DFT results

Q: What does r2SCAN give for hexagonal C40 titanium disilicide?
A: The energy relative to competing phases is 38 meV/atom and the DOS(EF) is 0.39 per eV per atom.

Q: What does r2SCAN+rVV10 give for α-SnO [P4/nmm]?
A: The mass density is 6.52 g cm⁻³, the energy relative to competing phases is 39 meV/atom, the cohesion energy is 4.58 eV per atom and the DOS(EF) is 0.02 per eV per atom.
In experiments on it, the density is 6.25 g/cm³ (tetragonal, PbO (red) type) and the cohesive energy is 4.338 eV per atom (enthalpy of atomisation at 298.15 K).